First-principles data

Sr2BaCa3N2Sb2 (Fmmm) by CAM-B3LYP (remark: doubtful: it includes the strain energy of another functional's geometry) => mixing enthalpy with respect to P4/mmm SrCa2NSb and P4/mmm SrBa2NSb 28.34 meV per atom